Calculated properties

Q: What does HSE06//r2SCAN+rVV10 give for a rearranged configuration of the OH-covered amorphous SiO2 surface after exchange of 1.4 OH groups per nm² for Cl (1.45 nm² cell) (remark: one patch of a glass that a learned potential made)?
A: The valence band maximum of the slab's upper half relative to vacuum is -9.16 eV and the LUMO level of the upper half of the slab relative to vacuum is -1.66 eV.

Task: estimate the HSE06//r2SCAN+rVV10 result for a rearranged form of amorphous InGaZnO4 with OH, after replacing 6.9 OH per nm² by Br (1.16 nm² cell) (remark: a rebuilt layer, which a real surface needn't reach; one patch of a glass that a learned potential made).
Answer: valence band maximum of the slab's upper half relative to vacuum -7.71 eV and LUMO level of the upper half of the slab relative to vacuum -5.10 eV

Task: estimate the r2SCAN+rVV10 result for initially bare C-type (bixbyite) Y2O3(111) after 2-for-1 substitution of Cl for O at 3.1 O sites per square nanometer (1.94 nm² cell) (remark: a rebuilt layer, which a real surface needn't reach).
Answer: valence band maximum of the slab's upper half relative to vacuum -7.62 eV and LUMO level of the upper half of the slab relative to vacuum -3.00 eV

Task: estimate the r2SCAN+rVV10 result for initially clean rutile TiO2(110) with 3.5 adsorbed HBr molecules per nm² (1.15 nm² cell) (remark: sensitive to the slab's thickness).
Answer: valence band maximum of the slab's upper half relative to vacuum -7.21 eV and LUMO level of the upper half of the slab relative to vacuum -5.67 eV

Q: What does r2SCAN+rVV10 give for AlN(10-10), with one NH2 on each top Al and one H on each top N, after adsorbing 4.3 HCl per nm² (0.93 nm² cell)?
A: The valence band maximum of the slab's upper half relative to vacuum is -7.55 eV and the LUMO level of the upper half of the slab relative to vacuum is -3.44 eV.

Q: What does HSE06//r2SCAN+rVV10 give for initially unpassivated InP(110) with hydrogen adsorbed to an areal density of 16.3 atoms/nm² (1.47 nm² cell) (remark: a rebuilt layer, which a real surface needn't reach; r2SCAN+rVV10 missed its lab check on level shifts)?
A: The valence band maximum of the slab's upper half relative to vacuum is -4.64 eV and the LUMO level of the upper half of the slab relative to vacuum is -2.13 eV.

Q: What does HSE06//r2SCAN+rVV10 give for a rearranged, otherwise clean β-Ga2O3(010) slab with HCl adsorbed at an areal density of 2.9 nm⁻² (1.37 nm² cell)?
A: The valence band maximum of the slab's upper half relative to vacuum is -8.54 eV and the LUMO level of the upper half of the slab relative to vacuum is -3.91 eV.

Q: What does HSE06//r2SCAN+rVV10 give for 4H-SiC(0001), with one H on each top Si atom, after replacing 3.1 H per nm² by F (0.98 nm² cell) (remark: on the hexagonally stacked one of this polytype's two terraces; r2SCAN+rVV10 missed its lab check on level shifts)?
A: The valence band maximum of the slab's upper half relative to vacuum is -7.36 eV and the LUMO level of the upper half of the slab relative to vacuum is -3.73 eV.

Q: What does HSE06//r2SCAN+rVV10 give for a rearranged form of fluorinated monoclinic ZrO2(-111), with F, after adsorbing 4.5 HF per nm² (1.33 nm² cell) (remark: a rebuilt layer, which a real surface needn't reach)?
A: The valence band maximum of the slab's upper half relative to vacuum is -9.99 eV and the LUMO level of the upper half of the slab relative to vacuum is -4.42 eV.

Task: estimate the HSE06//r2SCAN+rVV10 result for the initially bare (110) surface of rutile SnO2 after exchanging 1.6 oxygen atoms per square nanometer for 2 chlorine atoms apiece (1.29 nm² cell) (remark: sensitive to the slab's thickness).
Answer: valence band maximum of the slab's upper half relative to vacuum -8.56 eV and LUMO level of the upper half of the slab relative to vacuum -5.80 eV

Task: estimate the HSE06//r2SCAN+rVV10 result for initially clean amorphous HfO2 after adsorption of 15.1 HF/nm² (1.20 nm² cell) (remark: a rebuilt layer, which a real surface needn't reach; one patch of a glass that a learned potential made).
Answer: valence band maximum of the slab's upper half relative to vacuum -8.27 eV and LUMO level of the upper half of the slab relative to vacuum -2.64 eV

Q: What does r2SCAN+rVV10 give for the silicon (110) surface, fully hydrogen-terminated with one H per top Si atom, after adsorbing 3.2 H per nm² (1.25 nm² cell) (remark: a rebuilt layer, which a real surface needn't reach; this method missed its lab check on level shifts)?
A: The valence band maximum of the slab's upper half relative to vacuum is -4.89 eV and the LUMO level of the upper half of the slab relative to vacuum is -3.61 eV.

Task: estimate the r2SCAN+rVV10 result for initially clean a-Al2O3 after O → 2 F exchange at 7.2 O sites per nm² (1.11 nm² cell) (remark: a rebuilt layer, which a real surface needn't reach; one patch of a glass that a learned potential made; the slab may be too thin).
Answer: valence band maximum of the slab's upper half relative to vacuum -8.60 eV and LUMO level of the upper half of the slab relative to vacuum -3.77 eV

Q: What does HSE06//r2SCAN+rVV10 give for hydroxylated wurtzite ZnO(0001), with 5.6 bridging OH per nm², after adsorbing 5.5 HCl per nm² (1.08 nm² cell) (remark: a rebuilt layer, which a real surface needn't reach; the polar slab has an unscreened field)?
A: The valence band maximum of the slab's upper half relative to vacuum is -7.89 eV and the LUMO level of the upper half of the slab relative to vacuum is -5.04 eV.

Task: estimate the r2SCAN+rVV10 result for β-Si3N4(0001) terminated with 6.0 NH2/nm² and 6.0 NH/nm² (1.50 nm² cell).
Answer: valence band maximum of the slab's upper half relative to vacuum -4.41 eV and LUMO level of the upper half of the slab relative to vacuum -0.52 eV

Q: What does HSE06//r2SCAN+rVV10 give for initially bare C-type (bixbyite) In2O3(111) after 2-for-1 substitution of Br for O at 6.8 O sites per square nanometer (1.78 nm² cell) (remark: a rebuilt layer, which a real surface needn't reach)?
A: The valence band maximum of the slab's upper half relative to vacuum is -7.81 eV and the LUMO level of the upper half of the slab relative to vacuum is -4.83 eV.